First-principles data

Q: What does DFT-r2SCAN give for LaMg14Al [P-6m2]?
A: The interband ε2 (3 eV) is 4.9 and the interband ε2 (5 eV) is 1.1.

Q: What does DFT-r2SCAN give for tetragonal TlSr2Na2 [No. 139]?
A: The unscreened plasma energy of free electrons is 4.00 eV, the least unscreened plasma energy over polarisations is 3.84 eV, the lowest plasmon is 6.61 eV, the plasmonic quality −ε1/ε2 at 633 nm is 1.6, the sunlight absorbed by an opaque piece is 29 % and the daylight through a 10 nm film is 61 %.

Task: estimate the DFT-r2SCAN result for MgCu3Al9 [C2/m].
Answer: colour CIELAB (L*) 92, colour CIELAB (a*) 0.00, colour CIELAB (b*) -1 and colour CIELAB (C*) 1

Task: estimate the r2SCAN+rVV10 result for trigonal Rb3Sb2Br9 [No. 164].
Answer: electron mass (in the ab plane) 0.41 m_e and electron mass (along c) 0.40 m_e

Q: What does DFT-r2SCAN give for orthorhombic ZnBaO2 [No. 63]?
A: The quadrupole coupling size (Zn) is 5.11 MHz and the highest NQR line (Zn) is 1.47 MHz.

Q: What does DFT-r2SCAN give for Y2Zr2N3 [C2/m]?
A: The mean interband ε2 from 800 to 2500 nm is 26.

Q: What does DFT-r2SCAN give for tetragonal InPd4La2Sb3 [No. 115]?
A: The interband ε2 (3 eV) is 9.7 and the interband ε2 (5 eV) is 7.8.

Task: estimate the DFT-r2SCAN result for tetragonal In3Co [No. 136].
Answer: bulk modulus 83 GPa

Q: What does r2SCAN + SOC give for trigonal Bi2AcCs3O6 [No. 164]?
A: The valence spin splitting is 0.00 meV, the valence spin splitting coefficient α is 0.00 eV Å, the conduction spin splitting is 0.00 meV and the conduction spin splitting coefficient α is 0.00 eV Å.

Q: What does DFT-r2SCAN give for Sc3Ni4Sn2Si2 [Immm]?
A: The field gradient Vzz (Ni) is -1.88 ×10²¹ V/m², the field gradient's asymmetry (Ni) is 0.76, the quadrupole coupling size (Ni) is 7.38 MHz, the highest NQR line (Ni) is 4.03 MHz, the field gradient Vzz (Sn) is 10.5 ×10²¹ V/m² and the field gradient's asymmetry (Sn) is 0.14.

Q: What does DFT-r2SCAN give for orthorhombic GaAuY [No. 44]?
A: The mean Bader basin volume (Y) is 15.5 Å³, the mean Bader basin volume (Au) is 27.2 Å³ and the mean Bader basin volume (Ga) is 19.0 Å³.

Task: estimate the DFT-r2SCAN result for hexagonal RhTaP [No. 189].
Answer: mean interband ε2 from 800 to 2500 nm 39

Task: estimate the DFT-r2SCAN result for YCu2ZnGa [Imm2].
Answer: mean Bader charge (Y) 1.74 e, mean Bader charge (Cu) -0.54 e, mean Bader charge (Zn) -0.15 e and mean Bader charge (Ga) -0.51 e

Q: What does DFT-r2SCAN give for tetragonal Ga4CuSc5 [No. 123]?
A: The permittivity at 633 nm (ε1) is 1.6 and the permittivity at 633 nm (ε2) is 22.

Task: estimate the DFT-r2SCAN result for monoclinic Ag2Ca3Sr2 [No. 12].
Answer: formation energy -0.17 eV/atom

Q: What does r2SCAN+rVV10 give for triclinic C13H10CdFNO5 [No. 2]?
A: The field gradient Vzz (F) is 27.3 ×10²¹ V/m² and the field gradient's asymmetry (F) is 0.17.

Task: estimate the r2SCAN+rVV10 result for orthorhombic C12H14CuN4O4 [No. 43].
Answer: hole mass (along b) 26 m_e and hole mass (along a) 30 m_e

Task: estimate the DFT-r2SCAN result for tetragonal Pt5MnSc4 [No. 123].
Answer: wavelength (dip in reflectance) 420 nm and reflectance (dip in reflectance) 21 %

Task: estimate the DFT-r2SCAN result for rhombohedral AlBa2Te3O12 [No. 166].
Answer: unscreened plasma energy of free electrons 2.09 eV, lowest plasmon 1.11 eV, interband onset 0.67 eV, width of clear window above plasmon 3.17 eV, sunlight absorbed by an opaque piece 85 % and daylight through a 10 nm film 98 %

Q: What does r2SCAN+rVV10 give for orthorhombic Cu2CsI3 [No. 63]?
A: The density is 5.23 g/cm³.
Measurements on it find a density of 5.01 g/cm³ (single crystal).

Task: estimate the r2SCAN+U+rVV10 result for Rb3TlMn2Br8 [P-3m1].
Answer: mean electron effective mass 2.80 m_e

Q: What does DFT-r2SCAN give for Hf3NbZn8 [P3m1]?
A: The nearest neighbours (Zn–Zn) is 2.49 Å, the nearest neighbours (Hf–Zn) is 2.93 Å and the nearest neighbours (Nb–Zn) is 2.97 Å.

Task: estimate the r2SCAN+U+rVV10 result for orthorhombic CrCs5Cl8 [No. 65].
Answer: volume 43.1 Å³/atom

Task: estimate the DFT-r2SCAN result for hexagonal In2FeZr6 [No. 189].
Answer: resistivity times mean free path along worst axis 66.7 ×10⁻¹⁶ Ω m²